free-standing (-201) nanosheet of β-Ga$_2$O$_3$ (C2/m) containing 6 layers of cations, each face with 1 O swapped for 2 Cl apiece per 45 Å² cell, 2 × 1 lateral supercell, indexing cell 12.2 × 3.0 × 5.8 Å
functional: r²SCAN+rVV10
remark: not checked against measurements
tensile surface stress along the 6.08 Å in-plane lattice vector (compression negative): -3.00 N/m
surface stress component perpendicular to the 6.08 Å axis (positive in tension): -1.93 N/m
surface shear stress magnitude along the 6.08 Å cell vector: 0.09 N/m